DFT results

Formula & Space group & System & Method & Remark & Result \\
\hline
NbW3S8 & Cm & -1% uniaxial strain along [010] & rev-vdW-DF2 & - & density of states within about 0.4 eV of the Fermi level 0.322 states/eV per atom; energy relative to the unstrained cell 1.329 meV/atom; uniaxial stress, positive in tension -2.179 GPa \\
Mn3CuZn4 & Im-3m & - & DFT (LDA) & - & density of states within about 0.4 eV of the Fermi level 0.614 states/eV per atom; largest spin moment on one atom 3.090 μB \\
NbTaAl4 & Imma & - & DFT (LDA) & - & density of states within about 0.4 eV of the Fermi level 0.411 states/eV per atom \\
tetragonal Ga₂NbNi₉ & P4/mmm & - & rSCAN & doubtful & density of states within about 0.4 eV of the Fermi level 0.504 states/eV per atom \\
monoclinic MoNbO₈TiW & Pm & - & AM05 & - & density of states within about 0.4 eV of the Fermi level 0.494 states/eV per atom \\
orthorhombic ordered PtGe₀.₅Si₀.₅ & Pmc2₁ & +1.5% [010] uniaxial strain & LAK & - & density of states within about 0.4 eV of the Fermi level 0.229 states/eV per atom \\
FeSi2 & Fmmm & on the lattice of FeGe2 & DFT-PBE & - & density of states within about 0.4 eV of the Fermi level 0.369 states/eV per atom; largest spin moment on one atom 1.466 μB \\
Ti2CN & P3m1 & +2.4% uniaxial strain along [0001] & DFT (LDA) & - & density of states within about 0.4 eV of the Fermi level 0.321 states/eV per atom \\